DFT results

According to r²SCAN, the neutral Co vacancy (VCo) (9-fold site) in Co2NbTe3 [P21/m, #11] (24-atom supercell) has a N(E) within ~0.4 eV of E_F of 0.513 states/eV per atom, a spin polarization near E_F of -38.81 %, a total spin moment m_s of the cell of 8.378 Bohr magnetons and a maximum local spin moment of 1.677 Bohr magnetons.
At the GGA-PBEsol level, Cd replacing Nb (CdNb) (12-fold site) in B2Nb3 [P4/mbm, #127] (1/18 substitution) shows a N(E) within ~0.4 eV of E_F of 0.341 states/eV per atom.
At the LDA level, the neutral Nb vacancy (VNb) (site 1 of 3) in Nb5Ru [P4/mmm, #123] (24-atom supercell) shows a N(E) within ~0.4 eV of E_F of 0.876 states/eV per atom.
At the HSE level, the neutral Ru vacancy (VRu) (12-fold site) in As4Ru6Y [P-6m2, #187] (33-atom supercell) shows a N(E) within ~0.4 eV of E_F of 0.377 states/eV per atom.
According to GGA-PBEsol, a neutral Pt interstitial in LaPt4Ge12 [Im-3] (34-atom cell) has a N(E) within ~0.4 eV of E_F of 0.360 states/eV per atom.
At the HSE level, Zr replacing Hf (ZrHf) in Ba3Hf2O9Sc [P-3m1, #164] (1/4 substitution) shows a N(E) within ~0.4 eV of E_F of 0.475 states/eV per atom.
At the HISS level, C3HfTi5 [C2/m, #12] shows a N(E) within ~0.4 eV of E_F of 0.400 states/eV per atom.
According to r²SCAN, Pt substituting for Cu in La2CoCuC [P4/mmm] (1 in 6) has a N(E) within ~0.4 eV of E_F of 0.542 states/eV per atom.
At the HISS level, the neutral Sr vacancy (VSr) in AgPt3Sn4Sr2 [P-4m2, #115] (30-atom supercell) shows a N(E) within ~0.4 eV of E_F of 0.384 states/eV per atom.
At the HSE level, Co2RhPd12 [C2/m] (remark: doubtful: the cells may be in different spin or electronic states, so their differences needn't come from the stated change) shows a N(E) within ~0.4 eV of E_F of 0.509 states/eV per atom.
At the GGA-PBEsol level, Al replacing Ni (AlNi) in Ni3Si [P63/mmc, #194] (1/18 substitution) shows a N(E) within ~0.4 eV of E_F of 0.616 states/eV per atom.
According to TM, Br replacing Se (BrSe) (next to 3 Cr and 1 Mn) in AgCr4MnSe8 [I-4m2, #119] (1/16 substitution) (remark: doubtful) has a N(E) within ~0.4 eV of E_F of 0.321 states/eV per atom, a spin polarization near E_F of 51.68 %, a total spin moment m_s of the cell of 23.4 Bohr magnetons and a maximum local spin moment of 4.218 Bohr magnetons.